Formula & Case & Theory & Remark & Result \\
\hline
amorphous Ga-Zn mixed oxide with a molar Ga-to-Zn ratio of 5:1 & Ga atom (bonded to 4 O at 1.84 to 1.89 Å), quenched structure 4, no defects & HSE06 on r2SCAN geometries & such values missed their lab check; a learned potential made the glass & nuclear quadrupole coupling constant C_Q of ⁷¹Ga 12.7 MHz \\
amorphous Ga-Zn mixed oxide with a molar Ga-to-Zn ratio of 1:2 & Ga atom (bonded to 4 O at 1.80 to 1.90 Å) (the higher in coupling of 2 such), quenched structure 5, no defects & DFT-r2SCAN & such values missed their lab check; a learned potential made the glass & nuclear quadrupole coupling constant C_Q of ⁷¹Ga -10.6 MHz; electric field gradient asymmetry parameter 0.77 \\